First-principles data

Compound & Symmetry & Theory & Bulk modulus K [GPa] \\
\hline
In4Al4As3PSb4 & R3m & SevenNet-l3i5+D3(BJ) (machine-learned potential) & 56 \\
Be$_2$ZnCdO$_4$ & #6 & MACE-MPA-0 (machine-learned potential) & 141 \\